DFT results

With ωB97M-V/SMD//B3LYP-D4 with no outer waters, we obtain for [Cu(H2PO4)2(H2O)4](aq) (octahedral, doublet, ligand bound by 2 phosphoryl O, protonated at phosphoryl O ×4; ligand, in any protonation state: phosphate) a lowest Wiberg bond order from Cu to the ligand's phosphoryl O of 0.20, a highest Wiberg bond order from Cu to the ligand's phosphoryl O of 0.22, a lowest Wiberg bond order from Cu to water of 0.06 and a highest Wiberg bond order from Cu to water of 0.18.